| Crystal | Symmetry | Theory | Average volume per atom [A^3/atom] |
|---|---|---|---|
| Mg3Cd2O5 | R-3m, #166 | r²SCAN | 10.8 |